DFT results

| Compound | System | Method | Remark | Result |
|---|---|---|---|---|
| interstitial hydrogen in amorphous indium gallium zinc oxide (In:Ga:Zn = 3:1:2) | S3 (168-atom structural model) | r2SCAN + transition-state theory | a learned potential made the glass; the activation energy is too high, to judge by measurements; corrected for the glass's own relaxation | log10 of the defect diffusion coefficient in cm²/s for charge state +1 at 100 °C -16.8; log10 of the defect diffusion coefficient in cm²/s for charge state +1 at 200 °C -13.8; log10 of the defect diffusion coefficient in cm²/s for charge state +1 at 300 °C -11.8; log10 of the defect diffusion coefficient in cm²/s for charge state +1 at 400 °C -10.4 |
| a-InGaZnO4:H_i | sample average | HISS + transition-state theory with r2SCAN prefactors | a learned potential made the glass; the activation energy is too high, to judge by measurements | log₁₀(D / cm² s⁻¹) at 100 °C for EF = E_CBM, including trapping at q = -1 -20.3 |
| V_O in a-Ga-Zn-O (Ga:Zn = 5:1) | S4 (174-atom structural model) | DD-PBE0 + transition-state theory with r2SCAN prefactors | a learned potential made the glass; not checked against measurements; corrected for the glass's own relaxation | log10 of the defect diffusion coefficient in cm²/s for charge state +2 at 100 °C -23.9; log10 of the defect diffusion coefficient in cm²/s for charge state +2 at 200 °C -19.2; log10 of the defect diffusion coefficient in cm²/s for charge state +2 at 300 °C -16.1; log10 of the defect diffusion coefficient in cm²/s for charge state +2 at 400 °C -13.9 |
| interstitial hydrogen in amorphous indium hafnium zinc oxide (In:Hf:Zn = 3:1:2) | S5 (145-atom structural model) | HISS + transition-state theory with r2SCAN prefactors | a learned potential made the glass; the activation energy is too high, to judge by measurements on In-Ga-Zn oxides | log₁₀(D / cm² s⁻¹) at 100 °C for EF = E_CBM, including trapping at q = -1 -21.1; log₁₀(D / cm² s⁻¹) at 200 °C for EF = E_CBM, including trapping at q = -1 -16.9; log₁₀(D / cm² s⁻¹) at 300 °C for EF = E_CBM, including trapping at q = -1 -14.1; log₁₀(D / cm² s⁻¹) at 400 °C for EF = E_CBM, including trapping at q = -1 -12.1 |